niobium telluride (Nb₃Te₄) (P6₃/m, #176), chlorine incorporated on the tellurium sublattice (6-fold site), 1 in 16; r²SCAN; density of states within about 0.4 eV of the Fermi energy: 0.378 states/eV per atom
francium copper fluoride (Fr₂CuF₆) (Fm-3m, #225), chlorine incorporated on the fluorine sublattice, 1 in 24; r²SCAN+rVV10 (remark: doubtful: the cells may differ in a second way, such as a distortion that only some of them made, so their differences needn't come from the stated change); density of states within about 0.4 eV of the Fermi energy: 0.235 states/eV per atom